Calculated properties

aluminium nitride, complex formed by Li substituting for Al and S substituting for N, charge +1, spin 1, about Cs symmetry, nucleus: N with 3 Al at 1.89 to 1.93 Å and 1 Li at 2.10 Å, with the most spin, mean of 2 alike; HSE06; smallest-magnitude principal value of the ¹⁴N hyperfine tensor -6.45 MHz; ¹⁴N principal hyperfine coupling constant (middle by magnitude) -6.75 MHz; principal ¹⁴N hyperfine coupling constant of largest magnitude 46.8 MHz; core polarisation term of the ¹⁴N isotropic HFCC -17.6 MHz
gallium mononitride, complex formed by P substituting for N and a Be interstitial defect, charge +1, spin 1/2, about Cs symmetry, nucleus: N with 4 Ga at 1.93 to 1.95 Å, 2.89 Å from the atom with the most spin; HSE06 (remark: this charge is never the stable one); smallest-magnitude principal value of the ¹⁴N hyperfine tensor 43.4 MHz; ¹⁴N principal hyperfine coupling constant (middle by magnitude) 43.5 MHz; principal ¹⁴N hyperfine coupling constant of largest magnitude 52.6 MHz; core polarisation term of the ¹⁴N isotropic HFCC -2.20 MHz
zinc-blende boron nitride, Cu substituting for B, charge 0, spin 1, about C2v symmetry, nucleus: N with 4 B at 1.55 to 1.57 Å, 3.98 Å from the atom with the most spin, mean of 2 alike; HSE06; smallest-magnitude principal value of the ¹⁴N hyperfine tensor 1.64 MHz; ¹⁴N principal hyperfine coupling constant (middle by magnitude) 1.65 MHz; principal ¹⁴N hyperfine coupling constant of largest magnitude 4.19 MHz; core polarisation term of the ¹⁴N isotropic HFCC -0.73 MHz